When the Sr-C pair (Sr_Hf–C_O) in Hf1 O4 Zr1 [Pc] (polar orthorhombic phase, Hf and Zr in alternate (001) planes, charge +1, spin 1/2, on the O site with 2 Hf and 2 Zr at a mean 2.19 Å, about C1 symmetry, nucleus: Sr with 7 O at 2.26 to 3.08 Å, part of the defect, 3.13 Å from the atom with the most spin) is calculated with HSE06 hybrid DFT (remark: this charge is never the stable one; the isotropic part lacks core polarization), the a_iso(⁸⁷Sr) is 0.57 MHz and the axial hyperfine constant b(⁸⁷Sr) (with A∥ = a + 2b) is -0.07 MHz.

When a substitutional Sr impurity at the Al site in wurtzite AlN (charge +1, spin 1, about Cs symmetry, nucleus: Sr with 5 N at 2.28 to 2.90 Å, part of the defect, 2.3 Å from the atom with the most spin) is calculated with DD-PBE0 on HSE06 geometries (remark: the isotropic part lacks core polarization), the a_iso(⁸⁷Sr) is -25.7 MHz and the axial hyperfine constant b(⁸⁷Sr) (with A∥ = a + 2b) is -6.19 MHz.

When a substitutional Au impurity at the Ti site in tetragonal SrTiO3 [I4/mcm] (charge 0, spin 1/2, about C1 symmetry, nucleus: Sr with 12 O at 2.62 to 2.97 Å, 3.38 Å from the atom with the most spin) is calculated with HSE06 hybrid DFT (remark: this charge is never the stable one; some of the distortion may be the host's own; the isotropic part lacks core polarization), the a_iso(⁸⁷Sr) is 0.73 MHz and the axial hyperfine constant b(⁸⁷Sr) (with A∥ = a + 2b) is -0.02 MHz.